DFT results

At the GGA-PBE level, Ba₂O₆SnTi (Pmm2) shows an electron effective mass m* of 0.36 m₀.
At the GGA-PBE level, a sheet of MoS2 (+3% biaxial strain in its plane) shows an electron effective mass m* of 0.39 m₀.
At the GGA-PBE level, a sheet of SnSe2 (+6% biaxial strain in its plane) shows an electron effective mass m* of 0.39 m₀.
At the GGA-PBE level, monoclinic soda ash (+0.75% biaxial strain in the (001) plane) shows an electron effective mass m* of 0.61 m₀.
At the PBE+D3(BJ) level, GaIn₃Se₂Te₂ (P3m1) (-0.5% biaxial strain in the (0001) plane) shows an electron effective mass m* of 0.06 m₀.
According to r²SCAN, Al₂O₆ScY (P3̄m1) has an electron effective mass m* of 0.43 m₀.
At the DFT-LDA level, BaHI (barium hydride iodide) (P4/nmm) (+1.12% shear strain between [100] and [001]) shows an electron effective mass m* of 0.45 m₀.
At the GGA-PBE level, Al₃As₂P (Imm2) (-1.5% uniaxial strain along [010]) shows an electron effective mass m* of 0.33 m₀.
At the GGA-PBE level, AgInMo₂O₈ (silver indium molybdate) (I4̄) (at 15 GPa) (remark: doubtful) shows an electron effective mass m* of 0.94 m₀.
According to mBJ, titania-II (Pbcn) (-3% biaxial strain in the (010) plane) (remark: doubtful) has an electron effective mass m* of 1.61 m₀. Experiment gives unstrained TiO2 (anatase, I41/amd) an electron mass of 1 m_e (smallest effective mass, slightly oxygen-deficient).
At the GLLB-SC level, O₅SiW (Pm) (+1% biaxial strain in the (001) plane) (remark: doubtful) shows an electron effective mass m* of 1.62 m₀.
At the GGA-PBEsol level, AgLaO₂ (R3̄m) (remark: doubtful) shows an electron effective mass m* of 0.68 m₀.